DFT results

At the DFT (r2SCAN) level, the (100) surface plane of Al1 Nb1 O8 Sr4 in P2_1/c (outermost layer Sr, subsurface O, from the bulk band edges) shows an ionization energy of 3.45 eV.
At the hybrid DFT (HSE06) level, the (111) surface plane of Cu2 S2 Se2 Si1 Zn1 in Fmm2 (outermost layer half a plane of Zn, subsurface S, from the bulk band edges) shows an ionization energy of 5.97 eV.
At the hybrid DFT (HSE06) level, the (100) surface plane of P3 Rh1 Si3 in P2_1 (outermost layer half a plane of Si, subsurface Si2P, from the bulk band edges) shows an ionization energy of 5.79 eV.
According to hybrid DFT (HSE06), the (103) surface plane of beta-CdP2 in P4_32_12 (outermost layer P, subsurface Cd, from the bulk band edges) has an ionization energy of 5.64 eV.
At the DFT (r2SCAN) level, the (001) surface of BaSeO3 in P21/m (ending in O over Se, from the bulk band edges) shows an ionization energy of 5.67 eV.
According to r2SCAN+U, the (010) surface plane of Ba1 F4 Ni1 in Cmc2_1 (outermost layer F, subsurface F and Ba, from the bulk band edges) has an ionization energy of 7.60 eV.
According to hybrid DFT (HSE06), the (001) surface plane of K2 Pd1 S2 in Immm (outermost layer K, subsurface PdS2, from the bulk band edges) has an ionization energy of 3.01 eV.
According to DFT (r2SCAN), the (100) surface plane of Mn1 O6 Pt3 in Cmmm (outermost layer half a plane of O, subsurface half a plane of Pt, half a plane of O and MnPtO2, from the bulk band edges) has an ionization energy of 5.89 eV.
At the r2SCAN+rVV10 level, the (100) surface plane of rock salt PbSe (outermost layer PbSe, subsurface PbSe, from the bulk band edges) shows an ionization energy of 4.42 eV.
At the DFT (r2SCAN) level, the (101) surface plane of Al1 B1 Cu2 S4 in I-4 (outermost layer S, subsurface B, S and Al, from the bulk band edges) shows an ionization energy of 5.73 eV.
At the DFT (r2SCAN) level, the (10-11) surface plane of C40 CrSi2 (outermost layer half a plane of Si, subsurface Si, from the bulk band edges) shows an ionization energy of 4.60 eV.
According to hybrid DFT (HSE06), the (110) surface plane of Ba1 F5 Y1 in C2/c (outermost layer F, subsurface Ba, from the bulk band edges) has an ionization energy of 8.90 eV.